First-principles data

## SrBi2O4(100) with a NaI(100) overlayer
r2SCAN+rVV10 results
ideal work of separation: 0.249 J m-2
shortest film–substrate distance: 2.50 Å
potential step due to the interface dipole: 0.651 eV

## PdSe(100) with an InSe(0001) (P-6m2) overlayer
r2SCAN+rVV10 results
ideal work of separation: 0.321 J m-2
shortest film–substrate distance: 2.71 Å
potential step due to the interface dipole: -0.463 eV